Computed values

Task: estimate the r2SCAN meta-GGA result for an O atom (neighbours Ga at 1.81 Å (which has 4 O), Ga at 1.82 Å (4 O), Zn at 2.00 Å (4 O); 2.37 Å from the defect) at an O vacancy (charge +2; the missing O was bonded to 1 In, 1 Ga and 1 Zn; nearest metals Zn at 2.0 Å, In at 2.3 Å, Ga at 2.5 Å, Zn at 3.1 Å and In at 3.3 Å) in InGaZnO₄ (amorphous, quench rate = 270 K/ps) (remark: such values missed their lab check; a learned potential made the glass).
Answer: ¹⁷O QCC (C_Q) 5.09 MHz and η_Q 0.51

Task: estimate the ωB97M-V//r2SCAN+rVV10 result for HF on the siloxane-terminated α-quartz SiO₂(0001) surface (coverage 0.70 per nm², intact) (remark: not checked against measurements).
Answer: adsorption energy, defined as E(adsorbate/surface) − E(surface) − E(free adsorbate) -0.23 eV